CaAuAs (space group P6̄m2, no. 187), ε = +2.4% along [11̄00], all other strain components zero / HSE / electronic density of states near the Fermi level (within about 0.2 eV): 0.163 states/eV per atom / avg. Fermi velocity v_F: 5.124 10⁵ m/s
Hf₅RhCo₄ (space group P4/mmm, no. 123) / r2SCAN-L / electronic density of states near the Fermi level (within about 0.2 eV): 1.015 states/eV per atom
In₂AlF₆ (space group C2/m, no. 12) / r²SCAN / electronic density of states near the Fermi level (within about 0.2 eV): 0.052 states/eV per atom
cubic SrNbO₃, +2% (001) biaxial strain / r²SCAN / electronic density of states near the Fermi level (within about 0.2 eV): 0.254 states/eV per atom / mean in-plane stress σ_∥ (positive = tensile): 7.024 GPa
CrAl (space group I4₁/amd, no. 141) / r²SCAN / electronic density of states near the Fermi level (within about 0.2 eV): 0.444 states/eV per atom / spin polarization near the Fermi level: -33.89 % / highest spin magnetic moment among all atomic sites: 3.381 μB
Sc₄Ir₂Tl (space group R3̄m, no. 166) / N12 / electronic density of states near the Fermi level (within about 0.2 eV): 0.621 states/eV per atom
Ca₃PdGa₃Ge₂ (space group P6̄2m, no. 189) / r²SCAN / electronic density of states near the Fermi level (within about 0.2 eV): 0.302 states/eV per atom
BaPbBi₂ (space group Cmcm, no. 63), lattice fixed to that of BaSnBi₂ / LDA (remark: doubtful) / electronic density of states near the Fermi level (within about 0.2 eV): 0.390 states/eV per atom
Hf₅TaVC₃ (space group P3m1, no. 156), at 4.5 gigapascals / r²SCAN / electronic density of states near the Fermi level (within about 0.2 eV): 0.393 states/eV per atom / spin polarization near the Fermi level: 17.21 % / highest spin magnetic moment among all atomic sites: 1.981 μB
HfAu4Ag (space group C2/m) / GGA-PBEsol / electronic density of states near the Fermi level (within about 0.2 eV): 0.428 states/eV per atom
IrAg2CuAl4 (space group P3m1) / r²SCAN / electronic density of states near the Fermi level (within about 0.2 eV): 0.213 states/eV per atom
Al₄N₂AsSb (space group Pmm2, no. 25), +1% (100) biaxial strain / r2SCAN-L / electronic density of states near the Fermi level (within about 0.2 eV): 0.199 states/eV per atom